Q: What does optB88-vdW give for AgLiTa2O6 (R3, No. 146) (at the lattice parameters of NaLiTa2O6)?
A: The calculated E_g (direct) is 2.229 eV.

Task: estimate the PBEsol result for Cd3Zn3S5Se (P3m1) (+3% uniaxial strain along [11-20]).
Answer: calculated E_g (direct) 1.050 eV

Q: What does PBEsol give for ordered Sn0.75Si0.25O2 (R-3, No. 148)?
A: The calculated E_g (direct) is 1.358 eV.

Q: What does B3LYP give for Li12Ga4SO11 (Amm2, No. 38)?
A: The calculated E_g (direct) is 3.548 eV.